Co2NiPt3Cu8 [No. 5]
functional: MACE-MPA-0 (machine-learned potential)
volume: 12.7 Å³ per atom

BeZn3TeS3 [No. 160]
functional: PET-MAD-S 1.6 (machine-learned potential)
volume: 20.2 Å³ per atom